Calculated properties

| Compound | Symmetry | System | Theory | Remark | Result |
|---|---|---|---|---|---|
| Co4Fe | P-3m1, no. 164 | - | PBEsol+DMFT | - | largest screened d-shell local moment in the paramagnetic phase 1.235 μB; max. d-shell μ_inst 2.165 μB; mass enhancement m*/m 2.067 |
| Au4TiHf3 | Fmm2, no. 42 | - | DFT (r2SCAN) | doubtful: two programs disagree under PBEsol | density of states within about 0.4 eV of the Fermi energy 0.583 states/eV per atom; highest spin moment of any atom 1.342 μB; TiAu–HfAu mixing energy (Pmma endmembers as reference) -44.72 meV per atom |
| In4Al3P4As3 | P1 | neutral In vacancy (site 1 of 4), 28-atom cell | hybrid DFT (HSE06) | - | calculated largest spacing between adjacent energy levels near the Fermi level 1.501 eV; calculated HOMO-LUMO energy gap ΔEHL 0.000 eV |
| In4Sc4Y5 | P-1, no. 2 | Hf incorporated on the Sc sublattice, 1 in 8 | hybrid DFT (HSE06) | - | density of states within about 0.4 eV of the Fermi energy 0.663 states/eV per atom |
| BiAg4Sb | F-43m, no. 216 | neutral N interstitial, 24-atom cell, from the pure elements | r2SCAN+SOC | - | formation energy E_f 2.11 eV |
| Al5InAs6 | C2, no. 5 | neutral As vacancy (next to 4 Al), 48-atom cell, from the pure elements | DFT (LDA) | doubtful: it includes the strain energy of another functional's geometry | formation energy E_f 4.20 eV |
| MoW2Ta | - | (010) surface slab, about 11 Å thick (on the ordered crystal's own axes), with Ru for the outermost Mo | hybrid DFT (HSE06) | - | calculated band gap Eg 0.00 eV |
| InAuPd | R-3m, no. 166 | - | SevenNet-0 (machine-learned potential) | doubtful: the cell is unstable against strain in DFT | elastic modulus C44 7.10 GPa; polycrystalline Poisson's ratio ν (Hill average) 0.456; vL (polycrystal) 2.819 km/s; vt (polycrystal) 0.805 km/s; ΘD (elastic) 100.1 K |